DFT results

Al-for-Hf substitution in a monoclinic HfO2(010) stack with TiN(001) electrodes on both sides and 3.7 extra O per nm², monoclinic HfO2 region, 8.4 Å away from the last atomic plane of the electrode at interface 1, bonded to 7×O, 9.4×10¹³ cm⁻² by LAK (remark: one site in one model; not checked against measurements) → formation energy at the electrode's Fermi level, against fcc Al and hcp Hf 2.57 eV